First-principles data

According to r2SCAN+U, Sr₂CoSbO₆ (P2₁/c, monoclinic) has a heat of formation of -2.29 eV/atom.

According to DFT-r2SCAN, Mg₆Ga₅Ge (Cmmm, orthorhombic) has a heat of formation of -0.11 eV/atom.

At the DFT-r2SCAN level, La₂NiGeN (P2₁/m, monoclinic) shows a heat of formation of -1.02 eV/atom.

According to r2SCAN+rVV10, Cs5AgSb2 (R-3m) has a heat of formation of -0.55 eV/atom.

At the DFT-r2SCAN level, PdSnSe (Pca21) shows a heat of formation of -0.52 eV/atom.

According to DFT-r2SCAN, HfZrMoPt (P4mm, tetragonal) has a heat of formation of -0.65 eV/atom.

According to DFT-r2SCAN, η6-Cu₅Sn₄ has a heat of formation of 0.03 eV/atom.

At the DFT-r2SCAN level, Ca3Co2Cu2As4 (P-3m1) shows a heat of formation of -0.75 eV/atom.

According to DFT-r2SCAN, La₃MnIn₃Ge₂ (P-62m, hexagonal) has a heat of formation of -0.71 eV/atom.

According to DFT-r2SCAN, Hf₄Zr₃N₈ (C2/m, monoclinic) has a heat of formation of -1.89 eV/atom.

According to DFT-r2SCAN, Li3Ce3TiS8 (R-3m) has a heat of formation of -1.92 eV/atom.

According to DFT-r2SCAN, Ni₈Si₂P (Immm, orthorhombic) has a heat of formation of -0.38 eV/atom.

According to DFT-r2SCAN, Rb₃NpO₄(OH)₂·3H₂O (C2/c, monoclinic) has a heat of formation of -1.66 eV/atom.

At the DFT-r2SCAN level, Ba₃AgSn (P2₁/m, monoclinic) shows a heat of formation of -0.51 eV/atom.

At the DFT-r2SCAN level, YMn₆In₆ (Imm2, orthorhombic) shows a heat of formation of -0.17 eV/atom.

According to DFT-r2SCAN, KCuRhF₆ (Imma, orthorhombic) has a heat of formation of -2.11 eV/atom.

According to r2SCAN+U+rVV10, RbCuCrCl₆ (C2, monoclinic) has a heat of formation of -1.36 eV/atom.

At the DFT-r2SCAN level, In₂ZrF₁₁ (Ibam, orthorhombic) shows a heat of formation of -2.97 eV/atom.

At the r2SCAN+U level, Cs2GaNpBr6 (C2/m) shows a heat of formation of -1.74 eV/atom.

At the DFT-r2SCAN level, SrRhIrP2 (P3221) shows a heat of formation of -1.08 eV/atom.

At the DFT-r2SCAN level, EuAl2Ge2 (P-3m1) shows a heat of formation of -0.51 eV/atom.

At the r2SCAN+rVV10 level, ZnAl₂Te₂Se₂ (P1, triclinic) shows a heat of formation of -0.75 eV/atom.

At the r2SCAN+rVV10 level, BiCdO₂I (P2₁/m, monoclinic) shows a heat of formation of -1.19 eV/atom.

According to DFT-r2SCAN, Y₂MgZn₂ (Cmmm, orthorhombic) has a heat of formation of -0.31 eV/atom.